Calculated properties

Formula; Space group; System; Theory; Remark; Result
HfZrO4; Cmmm; interstitial Ti; DD-RSH-CAM; -; "nearest-neighbour Ti–O distance, charge state +4 1.86 Å; nearest-neighbour Ti–O distance, charge state +3 1.91 Å; nearest-neighbour Ti–O distance, charge state +2 1.96 Å; nearest-neighbour Ti–O distance, charge state +1 2.05 Å; nearest-neighbour Ti–O distance, charge state -1 2.12 Å; nearest-neighbour Ti–O distance, charge state -2 2.13 Å"
hydroxylated α-cristobalite SiO2(101) with 4.9 single silanols per nm²; -; reaction O-H* + GaMe3 → O-GaMe2* + CH4 (first ligand exchange), 1.63 nm² simulation cell; transition-state theory on ωB97M-V//r2SCAN+rVV10; r2SCAN+rVV10 missed its lab check on barriers; "log10 k (s⁻¹) for barrier crossing from the adsorbed state, 300 °C 6.0; log10 k (s⁻¹) for barrier crossing from the adsorbed state, 400 °C 7.1"
a-HfO2 (6.7 OH/nm²); -; SnCl4 adsorbed, 1.19 nm² supercell, gas pressure 10 Pa; transition-state theory on optB88-vdW//r2SCAN+rVV10; "not checked against measurements; one patch of a glass that a learned potential made"; lg θ_eq for molecular adsorption at 250 °C, with no reactions considered 0.0
gaseous SnMe3(CH2Ph); -; name: (benzyl)trimethyltin; binary-encounter-Bethe (BEB) theory on Hartree-Fock orbitals with an ωB97M-V threshold; not checked against measurements; "ionization rate constant K_iz for Maxwellian electrons at T_e = 2 eV 1e-15 m³/s; ionization rate constant K_iz for Maxwellian electrons at T_e = 3 eV 6.9e-15 m³/s; ionization rate constant K_iz for Maxwellian electrons at T_e = 5 eV 4.1e-14 m³/s; ionization rate constant K_iz for Maxwellian electrons at T_e = 10 eV 2e-13 m³/s"
isolated neutral Y–Cs atom pair; -; most stable electronic state found, E = 0 for the dissociated atoms; scalar-relativistic LDA; not checked against measurements; "E_int at R = 1.4 Å 64.91 eV; E_int at R = 1.5 Å 45.50 eV; E_int at R = 1.6 Å 32.11 eV; E_int at R = 1.8 Å 15.90 eV; E_int at R = 2 Å 7.483 eV; E_int at R = 2.2 Å 3.276 eV"
H_i in a-In-Ga-Zn-O (In:Ga:Zn = 3:2:1); -; Zn-bound H in charge state 0, bond length 1.68 Å, min. H···O separation 2.27 Å; r2SCAN; a learned potential made the glass; H Bader charge -0.18 e
amorphous ZrO2 between TiN(001) electrodes with 5.2 more O per nm²; -; "Zr atom (bonded to 7 O at 1.99 to 2.79 Å; bonded to the added O; 3.6 Å into the amorphous ZrO2 from the electrode's outer plane) at interstitial O (1.7 Å into the amorphous ZrO2 from the electrode's outer plane) in a stack"; PBEsol ΔSCF on r2SCAN geometries; "atoms' shifts narrowly missed their lab check; one small model of the interface; includes a wider rearrangement of the stack; atoms move off their sites"; "E_B(Zr 3d, with defect) − E_B(Zr 3d, same atom without defect) -0.26 eV; Zr 3d core-level shift in the initial-state approximation, with respect to the same atom in the absence of the defect -0.48 eV; final-state component of the Zr 3d CLS vs. the same atom in the defect-free cell 0.22 eV"
In single atom on pristine 1H-phase TaS2 monolayer, free-standing; -; -; rev-vdW-DF2; not checked against measurements; energy barrier for passing through the monolayer from the landing site 5.58 eV